DFT results

According to r2SCAN with the gap of HSE06, with independent particles, tetragonal zircon BiVO4 in I41/amd (gap: HSE06, wavelength: 193, period: 100, width: 30, height: 150) has a film RI at 193 nm of 2.77 and a film k at 193 nm of 1.14.